First-principles data

Within DD-RSH-CAM, S incorporated on the O sublattice (S_O) in A-type La₂O₃ (substitutional site 1a, first coordination shell 6 × La and 6 × O, average site-to-neighbour distance 2.94 Å) (remark: this charge state isn't settled) is found to have a nearest-neighbour S–O distance, charge state +4 of 1.61 angstrom, an off-centre displacement of the S atom at charge +4 of 0.26 angstrom, a nearest-neighbour S–O distance, charge state +2 of 1.66 angstrom, an off-centre displacement of the S atom at charge +2 of 0.06 angstrom, a nearest-neighbour S–La distance, charge state 0 of 2.87 angstrom and an off-centre displacement of the S atom at charge 0 of 0.00 angstrom.
Within DD-RSH-CAM, S incorporated on the O sublattice (S_O) in bixbyite Dy₂O₃ is found to have a nearest-neighbour S–O distance, charge state +6 of 1.50 angstrom, an off-centre displacement of the S atom at charge +6 of 2.39 angstrom, a nearest-neighbour S–O distance, charge state +2 of 1.67 angstrom, an off-centre displacement of the S atom at charge +2 of 1.37 angstrom, a nearest-neighbour S–Dy distance, charge state 0 of 2.49 angstrom and an off-centre displacement of the S atom at charge 0 of 0.41 angstrom.